DFT results

We ran r²SCAN on the neutral oxygen vacancy in trigonal LaSc$_{3}$(BO$_{3}$)$_{4}$ (O-rich) and found that its defect formation energy is 6.67 eV.